## gas-phase product complex Al(N(CH3)2)2(PH2)·HN(CH3)2 from the protonolysis Al(N(CH3)2)3 + PH3, S = 0
PBE0-D3(BJ)//ωB97X-D3(BJ) results
remark: not checked against measurements
ΔH_298 with respect to the isolated reactants: -81.7 kJ mol⁻¹

## the reactant complex of the gas-phase insertion SnCl2 + SiF2 → Sn(SiClF2)Cl, singlet
PW6B95-D3(BJ)//ωB97X-D3(BJ) results
remark: not checked against measurements
ΔH_298 with respect to the isolated reactants: -48.7 kJ mol⁻¹

## reactant complex of the gas-phase abstraction Ru(cymene)(tmm) + CH3 → Ru(cyclo[C(CH(CH3)2)CHCHC(CH2)CHCH])(tmm) + CH4, doublet; cymene: p-cymene, tmm: trimethylenemethane
ωB97M-V//ωB97X-D3(BJ) results
remark: not checked against measurements
ΔH_298 with respect to the isolated reactants: -5.1 kJ mol⁻¹

## post-reaction complex of the ligand exchange NiCl2 + Zn(C2H5)2 → Ni(C2H5)Cl + Zn(C2H5)Cl in the gas phase, triplet state
PW6B95-D3(BJ)//ωB97X-D3(BJ) results
remark: not checked against measurements
ΔH_298 with respect to the isolated reactants: -136.5 kJ mol⁻¹

## product complex of the gas-phase protolysis Rh(cod)Cp + HBr → Rh(cod)Br + CpH, singlet; cod: 1,5-cyclooctadiene
ωB97M-V//ωB97X-D3(BJ) results
remark: not checked against measurements
ΔH_298 with respect to the isolated reactants: -22.1 kJ mol⁻¹

## pre-reaction complex of the gas-phase ligand exchange NbH2F3 + AlH3 → NbH3F2 + AlH2F, S = 0
ωB97M-V//ωB97X-D3(BJ) results
remark: not checked against measurements
ΔH_298 with respect to the isolated reactants: -128.2 kJ mol⁻¹

## pre-reaction complex of the gas-phase ligand exchange Nb(CH3)F4 + Al(CH3)3 → Nb(CH3)2F3 + Al(CH3)2F, S = 0
r2SCAN-D4//ωB97X-D3(BJ) results
remark: not checked against measurements
ΔH_298 with respect to the isolated reactants: -44.8 kJ mol⁻¹

## reactant complex of the gas-phase ligand exchange Ga(CH3)3 + Si(CH3)3(N(CH3)2) → Ga(N(CH3)2)(CH3)2 + Si(CH3)4, S = 0
PBE0-D3(BJ)//ωB97X-D3(BJ) results
remark: not checked against measurements
ΔH_298 with respect to the isolated reactants: -69.0 kJ mol⁻¹

## the reactant complex of the gas-phase abstraction MoH2Cp2 + F → MoHCp2 + HF, doublet
PBE0-D3(BJ)//ωB97X-D3(BJ) results
remark: not checked against measurements
ΔH_298 with respect to the isolated reactants: -229.6 kJ mol⁻¹

## post-reaction complex of the ligand exchange WOCl4 + Ga(CH3)3 → WO(CH3)Cl3 + Ga(CH3)2Cl in the gas phase, S = 0
r2SCAN-D4//ωB97X-D3(BJ) results
remark: not checked against measurements
ΔH_298 with respect to the isolated reactants: -100.4 kJ mol⁻¹

## the product complex of the gas-phase ligand exchange WH(O)2Cl + SiH4 → WH2(O)2 + SiH3Cl, singlet
PBE0-D3(BJ)//ωB97X-D3(BJ) results
remark: not checked against measurements
ΔH_298 with respect to the isolated reactants: 30.4 kJ mol⁻¹

## the reactant complex of the gas-phase oxidative addition Rh(EtCp) + HBr → RhH(EtCp)Br, triplet
PW6B95-D3(BJ)//ωB97X-D3(BJ) results
remark: not checked against measurements
ΔH_298 with respect to the isolated reactants: -57.7 kJ mol⁻¹

## reactant complex of the oxidative addition Rh(Me-amd)(CO)2 + HF → RhH(Me-amd)F(CO)2 in the gas phase, singlet; Me-amd: N,N'-dimethylacetamidinate
r2SCAN-D4//ωB97X-D3(BJ) results
remark: not checked against measurements
ΔH_298 with respect to the isolated reactants: -41.2 kJ mol⁻¹

## reactant adduct in the vapor-phase protolysis step ZrF4 + H2O2 → Zr(OOH)F3 + HF, S = 0
PBE0-D3(BJ)//ωB97X-D3(BJ) results
remark: not checked against measurements
ΔH_298 with respect to the isolated reactants: -62.1 kJ mol⁻¹

## reactant complex of the gas-phase abstraction Rh(acac)(cod) + CH3 → Rh(CH3C(O)CHC(CH2)O)(cod) + CH4, doublet; acac: acetylacetonate, cod: 1,5-cyclooctadiene
ωB97M-V//ωB97X-D3(BJ) results
remark: not checked against measurements
ΔH_298 with respect to the isolated reactants: -61.8 kJ mol⁻¹

## reactant complex of the gas-phase protolysis Al(CH3CH(CH3)O)(CH3)2 + CH3C(O)OH → Al(CH3C(O)O)(CH3)2 + CH3CH(CH3)OH, S = 0
PW6B95-D3(BJ)//ωB97X-D3(BJ) results
remark: not checked against measurements
ΔH_298 with respect to the isolated reactants: -50.7 kJ mol⁻¹